Simulation summary

Formula  Space group  System  Functional  Remark  Result
BiSbTe₃  -  neutral missing Te atom (V_Te) (next to 2 Bi and 1 Sb) in a sheet, simulation box of 20 atoms  hybrid DFT (HSE06)  doubtful  calculated widest gap in the density of states around EF 0.713 eV
Ba₂F₂BrCl  P4mm, No. 99  neutral missing F atom (V_F), simulation box of 24 atoms  DFT (r2SCAN)  -  calculated widest gap in the density of states around EF 4.236 eV; calculated E_LUMO − E_HOMO 0.840 eV
HfSiC₂  P3m1, No. 156  N incorporated on the C sublattice (N_C) (next to 4 Si), 25% N-doped  DFT-PBEsol  -  calculated widest gap in the density of states around EF 0.497 eV; calculated E_LUMO − E_HOMO 0.000 eV
ScGaAl₂O₆  R3, No. 146  neutral missing Ga atom (V_Ga), simulation box of 40 atoms  DFT-PBEsol  -  calculated widest gap in the density of states around EF 4.370 eV; calculated E_LUMO − E_HOMO 0.000 eV